First-principles data

hexagonal BN, B-Mg pair (B$_{\mathrm{N}}$–Mg$_{\mathrm{B}}$), at the measured lattice, charge +2, spin 1/2, about Cs symmetry, nucleus: B with 3 N at 1.44 to 1.47 Å, 2.66 Å from the atom with the most spin, mean of 2 alike; DFT-HSE06 (remark: in a test radical the isotropic part was over 25% off the all-electron value); principal ¹¹B hyperfine value (smallest in size) 4.26 MHz; principal ¹¹B hyperfine value (middle in size) 4.80 MHz; principal ¹¹B hyperfine value (largest in size) 7.29 MHz; core-polarization part of the isotropic ¹¹B hyperfine coupling -0.12 MHz